Computed values

At the PBEsol level, V5Si (R-3m, No. 166) (lattice parameters set to Ti5Si values) (remark: doubtful: a control may not isolate what it is meant to, or may not be quite as described) shows a lowest zone-center optical phonon frequency (negative if imaginary) of 104.6 cm-1.
According to PBEsol, NbGe2 (I4/mmm) has a volume of 16.0 Å^3/atom.